{"compound": "ScTiC₂", "space_group": "R3̄m", "method": "r2SCAN", "magnetic moment per atom [μ_B/atom]": 0.0}
{"compound": "Ta₃In₃C₂", "space_group": "P3̄m1", "method": "r2SCAN", "magnetic moment per atom [μ_B/atom]": 0.0}